Within BEEF-vdW, Ir substituting for Rh (14-fold site) in Hf4Rh3Zn in I4/mmm (1 in 12) is found to have a density of states within about 0.4 eV of the Fermi level of 0.706 states/eV per atom.